DFT results

Crystal & Case & experiment & Functional & Formation energy [eV atom⁻¹] \\
\hline
rutile tin dioxide & Imma symmetry before relaxation & formation enthalpy = -580.7 kJ/mol (tetragonal, 298 K) & r2SCAN & -1.9 \\